Calculated properties

transition-state theory on PBEsol run on a single Cu adatom on Mo(100) (remark: the same calculation in r2SCAN+rVV10 missed its lab check on barriers) finished: rate per path of hopping in the easiest direction (25 °C) = 0.045 s⁻¹, rate per path of hopping in the easiest direction (100 °C) = 29 s⁻¹, rate per path of hopping in the easiest direction (250 °C) = 45000 s⁻¹, rate per path of hopping in the easiest direction (400 °C) = 2.7e+06 s⁻¹
DFT (r2SCAN) run on monoclinic ZrO2 [P21/c], Cr incorporated on the Zr sublattice, lowest formation energy configuration for each q (remark: the supercell may bias an open shell's anisotropy; not checked against measurements) finished: lowest principal value of the elastic dipole (positive if it expands the crystal) (charge -2, Fermi level at the valence band top) = -1.0 eV, middle principal value of the elastic dipole (positive if it expands the crystal) (charge -2, Fermi level at the valence band top) = 3.7 eV, highest principal value of the elastic dipole (positive if it expands the crystal) (charge -2, Fermi level at the valence band top) = 9.2 eV
RPBE//rev-vdW-DF2 run on surface reaction CH3NH2(ads) → CH2NH2(ads) + H(ads) on ScSi(010) with mixed Sc/Si termination (c < a < b) (remark: the program warned about an electronic state) finished: activation barrier from the adsorbed reactant = 1.42 eV
r2SCAN+rVV10 run on O-deficient, Sc-doped monoclinic ZrO2 (P21/c), 6.25% of cation sites holding Sc and 1.56% of O sites empty for charge neutrality, epitaxially strained to the (001) plane of the polar phase at +2% biaxial strain, in its own lowest-energy orientation, single Zr30Sc2O63 SQS finished: volume per cation site = 35.19 Å³, mean in-plane stress (positive if tensile) = 0.1 GPa
r2SCAN ΔSCF run on amorphous InGaZnO4, Zn atom (with a share of the trapped electrons; neighbours O at 1.96, 2.00 and 2.18 Å; nearest metal Zn at 2.55 Å; 4.4 Å from the defect) at an O vacancy holding one H (charge -1; as H on metal; the missing O was bonded to 1 In, 2 Ga and 1 Zn; nearest metals Ga at 1.8 Å, Ga at 2.1 Å, In at 2.3 Å, Zn at 2.4 Å and In at 3.7 Å) (remark: not checked against measurements; a learned potential made the glass; metals trap two of the electrons, and in HSE06 such forms are almost never as stable as charge +1; without the cell's charged background, about 0.2 eV higher per unit of positive charge) finished: core-level Zn 2p binding-energy shift (relative to its element's mean in the defect-free film) = -0.02 eV
rev-vdW-DF2//r2SCAN+rVV10 run on SiH3(NEt2) adsorbed on amorphous SiO2 with 4.1 OH per nm², adsorbed without dissociation, 0.69/nm² (remark: the same calculation in r2SCAN+rVV10 missed its lab check; one small patch, and a learned potential made the glass; the surface is metastable, as it has a lower form) finished: adsorption energy (negative if bound) = -0.90 eV
RPBE run on (101)[010] symmetric tilt grain boundary in C11b WSi2, 0 K tensile test along the GB normal without lateral cell relaxation, 450 eV cutoff, 24-site bicrystal with a minimum width of 3.2 Å and a boundary every 12 Å (remark: not checked against measurements; usually a few % past an instability) finished: ideal tensile strength (the highest normal stress) = 34.8 GPa
PBEsol (partly with r2SCAN force constants) + T-matrix and Boltzmann transport run on monoclinic HfO2 [P21/c], C incorporated on the O sublattice, threefold-coordinated O site, charge state +4, C relaxed off-site into an interstitial–vacancy-like configuration, free-carrier scattering neglected, defect concentration 1×10²⁰ cm⁻³ (remark: the same calculation in r2SCAN missed its lab check on dopants that give free carriers; the host's anharmonic force constants fit less well than usual) finished: mean phonon-defect scattering rate from the mass change alone (1.5 THz) = 0.00064 ns⁻¹, mean phonon-defect scattering rate from the mass change alone (2 THz) = 0.0019 ns⁻¹, mean phonon-defect scattering rate from the mass change alone (3 THz) = 0.011 ns⁻¹, mean phonon-defect scattering rate from the mass change alone (4 THz) = 0.070 ns⁻¹, mean phonon-defect scattering rate from the mass change alone (6 THz) = 1.1 ns⁻¹, mean phonon-defect scattering rate from the mass change alone (8 THz) = 16 ns⁻¹
RPBE ΔSCF on r2SCAN+rVV10 geometries run on gaseous tantalum pentaiodide (TaI5), I atom (bonded to Ta; I-Ta 2.65 Å; one of 3 alike), single molecule in vacuum (remark: its lab check passed, but lacked some of these elements) finished: core-level I 3d5/2 binding energy (from the vacuum level, calibrated to one measured line) = 626.08 eV, core-level I 3d5/2 binding-energy shift (relative to I bonded to H in gaseous HI) = -1.48 eV
ωB97M-V//ωB97X-D3(BJ) run on gas-phase dissociation VO(OiPr) → V(OiPr) + O (remark: not checked against measurements; unsure, as CCSD(T) disagrees) finished: bond dissociation energy at 0 K = 6.36 eV
rev-vdW-DF2 run on β-Si3N4(0001) surface terminated with 6.0 NH2 and 6.0 NH per nm², band of the antisymmetric Si-H stretch of SiH3 bonded to N (one mode per cell) at the reacting site after the step N-H* + SiH3(NiPr2) → N-SiH3* + HNiPr2, simulation cell of 1.5 nm² (remark: such values missed their lab check in r2SCAN+rVV10; the product may have lower forms) finished: harmonic wavenumber = 2091 cm-1
transition-state theory with Eckart tunneling on ωB97M-V//ωB97X-D3(BJ) run on the gas-phase reaction HfCp2Cl2 + HOSiH2OSiH2OH → Hf(OSiH2OSiH2OH)Cp2Cl + HCl, second reactant: a molecular model of a pair of neighbouring silanols; surface modeled: silica (remark: not checked against measurements; a proton relay through the neighboring OH wasn't searched, and can be far lower; a lower saddle may exist; overstated, as the saddle lies below the reactants) finished: log10 of the rate constant in cm³ molecule⁻¹ s⁻¹ (100 °C, high-pressure limit) = -15.8, log10 of the rate constant in cm³ molecule⁻¹ s⁻¹ (200 °C, high-pressure limit) = -16.2, log10 of the rate constant in cm³ molecule⁻¹ s⁻¹ (300 °C, high-pressure limit) = -16.4, log10 of the rate constant in cm³ molecule⁻¹ s⁻¹ (400 °C, high-pressure limit) = -16.6
transition-state theory on r2SCAN+rVV10 run on Si0.5Ge0.5(100)-(2×1), with one H on each dimer atom, etch step (*Si)2(*SiH)GeH + HF(g) → (*Si)2GeHF + *SiH2 (HF breaking the Ge-Si dimer bond), initial bond lengths at one Ge site: Ge–H 1.54 Å, Ge–Si 2.40, 2.41, 2.44 Å, cell area 1.22 nm² (remark: this method missed its lab check on barriers; one random arrangement of the alloy) finished: log10 of the rate of crossing the barrier in s⁻¹ (from the gas at 1 Torr, per free site, 25 °C) = -19.5, log10 of the rate of crossing the barrier in s⁻¹ (from the gas at 1 Torr, per free site, 250 °C) = -9.7, log10 of the rate of crossing the barrier in s⁻¹ (from the gas at 1 Torr, per free site, 600 °C) = -4.3, log10 of the rate constant of crossing the barrier in s⁻¹ (from the adsorbed state, 25 °C) = -13.2
HISS run on an O vacancy near the interface of amorphous HfO2 on amorphous InGaZn4O7, 1.0 Å into the amorphous HfO2 from interface 1, total charge 0, reaction: the O vacancy + H2 → 2 H on its cations (remark: one path at one site in one model; not checked against measurements) finished: forward barrier = 0.20 eV, reverse barrier = 1.93 eV, reaction energy (final less initial state) = -1.73 eV
hybrid DFT (HSE06) run on HfZrO4 [Pc], interstitial O, polar orthorhombic phase, Hf and Zr in alternate (001) planes, charge +1, spin 1/2, about C1 symmetry, nucleus: O with 2 Zr at 2.13 to 2.32 Å and 2 Hf at 2.15 to 2.23 Å, 2.57 Å from the atom with the most spin (remark: this charge is never the stable one) finished: principal ¹⁷O hyperfine value (smallest in size) = -0.89 MHz, principal ¹⁷O hyperfine value (middle in size) = -1.05 MHz, principal ¹⁷O hyperfine value (largest in size) = -8.85 MHz, core-polarization part of the isotropic ¹⁷O hyperfine coupling = 1.89 MHz
DD-RSH-CAM run on ScAl7N8 [Cm], Be on Sc's site, an ordered alloy finished: distance from the Be atom to its nearest neighbour, N (charge +1) = 1.68 Å, displacement of the Be atom from the lattice site (charge +1) = 0.50 Å, distance from the Be atom to its nearest neighbour, N (charge 0) = 1.71 Å, displacement of the Be atom from the lattice site (charge 0) = 0.38 Å, distance from the Be atom to its nearest neighbour, N (charge -1) = 1.82 Å, displacement of the Be atom from the lattice site (charge -1) = 0.06 Å
r2SCAN ΔSCF on r2SCAN+rVV10 geometries run on bare Si(100), with buckled dimers (p(2×2)), C atom (in C9H17HfN2; bonded to 3 H and N; one of 4 alike) of the adsorbed product of the step HfCp(NMe2)3 → Hf(C5H5)(NMe2)2* + NMe2*, coverage 0.85 per nm² (remark: not checked against measurements; the product may have lower forms) finished: core-level C 1s binding-energy shift (relative to C bonded to 3 H and N in gaseous HfCp(NMe2)3) = -0.01 eV, initial-state part of the C 1s shift (relative to C bonded to 3 H and N in gaseous HfCp(NMe2)3) = 1.79 eV, final-state (screening) part of the C 1s shift (relative to C bonded to 3 H and N in gaseous HfCp(NMe2)3) = -1.80 eV
B2GP-PLYP-D3(BJ)//ωB97X-D3(BJ) run on gaseous SiF(NMe2)2, name: bis(dimethylamido)fluorosilicon (remark: not checked against measurements) finished: vertical ionization energy = 7.23 eV, adiabatic ionization energy = 5.77 eV, vertical electron affinity = 0.38 eV, adiabatic electron affinity = 1.22 eV, anion vertical detachment energy = 1.89 eV
harmonic transition-state theory on RPBE//rev-vdW-DF2 run on elementary step SiH2CH3* → SiHCH3* + H* at the Co/Si-terminated (110) surface of CoSi2 finished: log10 of the forward rate constant in s⁻¹ (200 °C) = 11.8, log10 of the forward rate constant in s⁻¹ (300 °C) = 12.1, log10 of the forward rate constant in s⁻¹ (400 °C) = 12.3, log10 of the backward rate constant in s⁻¹ (300 °C, per site at unit coverages) = 12.0
DFT (LDA) run on t-phase Hf0.5Zr0.5O2 (P42/nmc) with 6.25% Y (cation-site basis) and 1.56% compensating O vacancies (O-site basis), epitaxially strained to the (111) plane of the polar phase at -3% biaxial strain, in its own lowest-energy orientation, single Hf15Zr15Y2O63 SQS (remark: the same calculation in r2SCAN+rVV10 missed its lab check; the tetragonal cell is distorted, and is tetragonal only on average) finished: mean static permittivity (at fixed strain) = 29.6, static permittivity normal to the film (at fixed strain, with its fourfold axis at about 55° to the film's normal) = 31.8, lowest principal static permittivity (at fixed strain) = 19.7, middle principal static permittivity (at fixed strain) = 32.4, highest principal static permittivity (at fixed strain) = 36.6
HSE06-D3(BJ)//r2SCAN+rVV10 run on H-passivated Si(001)-(2×1) with +1.5% biaxial in-plane strain, neutral P atom on Si's site, surface supercell of 2.44 nm² (remark: r2SCAN+rVV10 missed its lab check; its electronic state is in doubt) finished: segregation energy from the ninth atomic layer to the top atomic layer (negative if favourable) = 0.00 eV, segregation energy from the ninth atomic layer to the second atomic layer (negative if favourable) = -0.11 eV, segregation energy from the ninth atomic layer to the third atomic layer (between the dimer rows) (negative if favourable) = 0.27 eV, segregation energy from the ninth atomic layer to the third atomic layer (under a dimer row) (negative if favourable) = -0.28 eV, segregation energy from the ninth atomic layer to the fourth atomic layer (between the dimer rows) (negative if favourable) = 0.15 eV, segregation energy from the ninth atomic layer to the fourth atomic layer (under a dimer row) (negative if favourable) = -0.19 eV
transition-state theory on rev-vdW-DF2//r2SCAN+rVV10 run on bare ruthenium(0001), reaction MoO2Cl2 → MoOCl2* + O* at a full inhibitor layer of trimethoxy(propyl)silane (bound by Si(nPr)(OMe)3 → SiC6H15O3* + ½ H2; 1.9 per nm²), supercell area 1.57 nm², p_gas = 10 Pa (remark: not checked against measurements; from a constrained structure, not a true saddle; the adsorbed precursor is ionized, so this holds only at about one per cell; the inhibitors move aside, over an unknown barrier; the product can fall back, so it assumes a further step that takes 1 s; the top may be a constrained point on the way into the layer; with estimated vibrations) finished: log10 of the net rate per site in s⁻¹, ignoring competing reactions (250 °C) = 4.1, log10 of the net rate per site in s⁻¹, ignoring competing reactions (400 °C) = 2.4, log10 of the net rate per site in s⁻¹, ignoring competing reactions (550 °C) = -0.5
r2SCAN with half a core hole run on amorphous phase of In-Ga-Zn-O with 1:1:4 cation stoichiometry, O atom (neighbours Ga at 1.87 Å (which has 4 O), Zn at 2.04 Å (4 O), In at 2.18 Å (5 O), Zn at 2.23 Å (5 O)), pristine, quenched model 3, 1 eV broadening, energies calibrated against the measured ZnO peak (remark: such values missed their lab check; a learned potential made the glass) finished: onset of the O K-edge absorption (where the cross-section reaches 0.25 Mb) = 532.13 eV, centroid of the O K-edge absorption (over 528 to 548 eV) = 538.93 eV, peak energy of the O K-edge absorption (1st of 4 peaks) = 534.2 eV, peak energy of the O K-edge absorption (2nd of 4 peaks) = 536.3 eV, peak energy of the O K-edge absorption (3rd of 4 peaks) = 537.6 eV, peak energy of the O K-edge absorption (4th of 4 peaks) = 544.9 eV
ωB97M-V/SMD//B3LYP-D4 with no outer waters run on aqueous conversion of [Zn(OH)2(H2O)3] (distorted trigonal bipyramidal, singlet) to [Zn(OH)2(H2O)2] (tetrahedral, singlet), atom balance closed with H2O(liq) (remark: not checked against measurements) finished: standard Gibbs energy change at 25 °C = -11.0 kJ/mol